First-principles data

Task: estimate the r2SCAN+rVV10 with HSE06 band edges result for H$_{\mathrm{i}}$ in vacancy-ordered double perovskite Cs$_2$TeI$_6$ (at the chemical potential limit most favorable to the defect) (remark: further charges may be stable).
Answer: formation energy at the VBM for charge state +1 0.68 eV, formation energy at the VBM for charge state 0 1.69 eV and formation energy at the VBM for charge state -1 3.70 eV